At the r2SCAN+rVV10//rev-vdW-DF2 level, the reaction 2 MoOCl3(g) + Si2H6(g) → Mo(s) + MoO2Cl2(g) + 2 SiCl2(g) + 3 H2(g) (remark: this method missed its lab check, putting depositions too far uphill) shows a reaction energy (electronic) of 0.67 eV, a free energy of reaction, ΔGr, at 200 °C and a partial pressure of 1 bar for each gas of -1.00 eV, a free energy of reaction, ΔGr, at 300 °C and a partial pressure of 1 bar for each gas of -1.31 eV and a free energy of reaction, ΔGr, at 400 °C and a partial pressure of 1 bar for each gas of -1.62 eV.